r2SCAN+rVV10 run on clean Si(111)-2×2 with adatoms, band of the bend of SiH bonded to four Si (2 modes per cell) at the reacting site after the step SnH4(g) → SnH3* + H* (at an adatom and the nearest rest atom (bare Si and bare Si)), A_cell = 1.5 nm² (remark: not checked against measurements; this method's intensities are noisy on Si and Ge, and weak ones by twofold or more; the product may have lower forms) finished: I_IR per cell (E ⊥ surface) = 0.7 km/mol
PBEsol run on α-cristobalite SiO2(101) with 4.9 Si-CH3 per nm², band of the rock of CH3 bonded to Si (mixed with the motion of the slab's own bonds; 16 modes per cell), 1.6 nm² cell (remark: not checked against measurements; less sure, as it couples to atoms that were held) finished: I_IR per cell (E ⊥ surface) = 220 km/mol